ordered Cs0.75K0.25HO (P1) by r2SCAN+D3(BJ) (remark: doubtful: it includes the strain energy of another functional's geometry) => enthalpy of mixing ΔH_mix from the Cmc21 end members KHO and CsHO 17.71 meV atom⁻¹